[PBE] GdScSb4 (space group Amm2): net magnetization = 1.1 μB per atom
[RPBE] K2Zn3P2Br2 (space group Ima2), +4.5% shear strain between [001] and [100]: reciprocal of the direction-averaged inverse hole effective mass = 1.193 m_0
[PET-OMat-S (machine-learned potential)] monoclinic Na2HPO4 (space group P21, monoclinic), uniaxial strain ε = -0.5% along [010]: volume = 12 Å3/atom
[PET-OMAD-S+D3(BJ) (machine-learned potential)] hexagonal CsBa2AsBr2 (space group P-6m2, hexagonal), +0.75% (0001) biaxial strain: E(ε) − E(0) = 0.721 meV atom⁻¹, average in-plane stress (tensile positive) = 0.401 GPa
[PBE] Hf3S4Se2, free-standing 2D crystal: computed band gap = 0.9 eV
[vdW-DF-C09] 1T-PtSe2 (space group P-3m1), +2.4% biaxial strain in the (0001) plane, other dimensions held: mean density of states in a window of roughly ±0.2 eV centred on E_F = 0.246 states/eV per atom, E(ε) − E(0) = 16.25 meV atom⁻¹, average in-plane stress (tensile positive) = 5.015 GPa
[PBEsol] rhombohedral Al2CTe (space group R3m, rhombohedral): formation energy from the elements = 0.1 eV per atom
[PBEsol] Cr3B4 (space group Immm): longest B–neighbour distance in the first coordination sphere = 1.746 angstrom